Compound	Space group	System	Method	Remark	Result
Al12K3O4N10	I-42m	-	r2SCAN+rVV10	-	theoretical density 2.57 g/cm3; energy above the lowest-energy combination of other phases 99 meV/atom; atomization energy per atom 5.54 eV atom⁻¹; DOS(EF) 0.09 per eV per atom
fluorite-type CuAl2	Fm-3m	interstitial H	DFT (r2SCAN)	-	binding energy for single-H insertion -0.71 eV; V(host + one H atom) − V(host) 2.3 Å³; total magnetic moment of the cell with one extra H atom relative to the pristine cell 0.00 μB
Hg4Ti2Hf	I4/mmm	-	DFT (r2SCAN)	-	net magnetic moment μ 0.00 Bohr magnetons per atom
CoCu4I5	P1	-	DFT (r2SCAN)	the magnetic order is undecided	highest magnetic moment on any atom 1.84 μB; spontaneous magnetization 0.09 T; FM stabilisation energy against the most favourable competing order 0.0 meV per magnetic atom
Te4S5	C2	-	r2SCAN+rVV10	-	mean atomic volume 28.3 Å³/atom
NbSr2Rb3O6	C2/m	-	DFT (r2SCAN)	-	r2SCAN high-frequency relative permittivity 3.51
Os4ZrY(0001) surface	P6_3mc	-	DFT (r2SCAN)	-	surface energy γ 2.53 J m-2
Pt4V	I4/m	-	DFT (PBEsol)	-	theoretical density 19.01 g/cm3; energy above the lowest-energy combination of other phases 28 meV/atom; DOS(EF) 1.21 per eV per atom
LaSiBO5	P31	-	DFT (r2SCAN)	-	net magnetic moment μ 0.00 Bohr magnetons per atom
Fe3Ge	Pm-3m	(221) surface	DFT (r2SCAN)	-	vacuum work function 4.30 eV
VAl2O4(001) surface	P4_122	-	r2SCAN+U	may be polar	surface energy γ 1.90 J m-2
NbTiBa2O6	Fm-3m	-	DFT (r2SCAN)	-	surface energy of the most stable facet and termination 0.91 J m-2; Φ (lowest-energy face, lowest-energy termination) 1.93 eV
lithium bichromate(10-1) surface	P-1	-	HSE06, as a correction to r2SCAN+rVV10	about 0.7 eV less on a face of like energy; a learned potential puts a cut that couldn't be used 0.12 J/m² lower	ionisation energy calculated with HSE06 9.39 eV; E_vac − E_CBM (HSE06, most stable face) 5.56 eV
TbLu3Fe4Si8	Pm	-	DFT (r2SCAN)	-	mean atomic volume 15.7 Å³/atom
ZrInCuSe2S	Cmcm	-	r2SCAN+rVV10	-	K0 45 GPa
Cd4TiO2F8	P4/nmm	(001) surface	r2SCAN+rVV10	-	E_vac − E_VBM (semilocal DFT) 7.97 eV; electron affinity Eea calculated with a semilocal XC functional 6.25 eV
K2InHF2S2	C222_1	-	r2SCAN+rVV10	-	formation energy per atom -1.80 eV atom⁻¹
NiBi2GeO6	R3	-	DFT (r2SCAN)	-	modulus of rigidity 53 GPa; Young's modulus 139 GPa
GaZn3Ni4	I4/mmm	-	DFT (PBEsol)	-	K0 175 GPa
HgAg2SiTe3Se	Cm	H_i center	r2SCAN+rVV10, against HSE06's band edges	-	deepest defect transition level, from the nearer of the VBM and CBM 0.42 eV; donor ionization energy 0.51 eV; acceptor ionisation energy (EA − EV) 0.42 eV; formation energy of H_i⁺ at the VBM 1.05 eV
ThSr2Si4O12(100) surface	P4/nbm	another cut	DFT (r2SCAN)	may be polar	surface energy γ 2.35 J m-2
Mg9Sb2AsN3	Cmmm	-	a search for surface states (r2SCAN+rVV10)	may differ on a face or cut of like energy	surface band gap (semilocal DFT) 1.26 eV
MgCu2SiSe4	Pmn2_1	-	DFT (r2SCAN)	-	formation energy per atom -0.64 eV atom⁻¹
HgBaNa2Te2	P-3m1	-	r2SCAN+rVV10	-	modulus of rigidity 16 GPa; Young's modulus 40 GPa